At the ωB97X-D3(BJ) level, the gas-phase ligand exchange PtCl2(CO)2 + SiF4 → PtClF(CO)2 + SiClF3 shows a r(Pt–Cl) of the reacting bond in the first reactant of 2.28 Å, a Mayer bond index for the Pt-Cl bond that reacts in the first reactant of 0.81, a q_Hirshfeld(Pt) in the first reactant of 0.33 e, a reacting Si-F bond distance in reactant 2 of 1.57 Å, a Si-F Mayer BO (reacting bond, reactant 2) of 1.20 and a net atomic charge of Si in the second reactant from Hirshfeld analysis of 0.69 e.